Crystal, Symmetry, Functional, Result
As1 Br1 Cs4, C2/c, r2SCAN+rVV10, zz component of the As electric-field-gradient tensor in its principal axis system 9.03 ×10²¹ V/m²; η of the EFG at As 0.23; absolute value of the nuclear quadrupole coupling constant of arsenic 67.9 MHz; highest As NQR frequency 34.3 MHz; zz component of the Br electric-field-gradient tensor in its principal axis system -4.00 ×10²¹ V/m²; η of the EFG at Br 0.27
C1 Nb1 P1 Ti1, P6_3mc, r2SCAN meta-GGA, dNN(Ti–C) 2.17 Å; dNN(Nb–C) 2.24 Å; dNN(Ti–P) 2.53 Å
Ga2 Hf2 Pd1, P4/mbm, r2SCAN meta-GGA, bare Drude plasma energy 2.81 eV; minimum unscreened ħω_p over polarizations 2.39 eV; lowest plasmon frequency 15.00 eV; total solar absorptance of an opaque surface 49 %; visible light transmittance of a 10 nm film 22 %; width of the energy range where the principal components of Re ε differ in sign 0.00 eV
Al4 Au5 Cu1, Immm, r2SCAN meta-GGA, ρλ figure of merit along the worst transport axis 17.2 ×10⁻¹⁶ Ω m²